Simulation summary

Al2PSb (space group Pmc21), +2.4% uniaxial strain along [001], other dimensions held; r2SCAN; E<sub>strain</sub>: 6.426 meV per atom; σ (uniaxial, tension positive): 3.425 GPa
Ga<sub>8</sub>TeSe<sub>7</sub> (space group P3m1), -1.5% uniaxial strain parallel to [11-20]; r2SCAN+D3(BJ); E<sub>strain</sub>: 1.698 meV per atom; σ (uniaxial, tension positive): -1.455 GPa